Calculated properties

zircon-type TaBO<sub>4</sub>; DFT-r2SCAN; E<sub>hull</sub>: 0.0 meV atom⁻¹; energy of cohesion: 7.18 eV/atom; ρ<sub>calc</sub>: 8.00 g/cm3; formation energy E<sub>f</sub> calculated with spin–orbit coupling (SOC): -2.927 eV/atom [observed: density 7.86 g/cm³ (behierite)]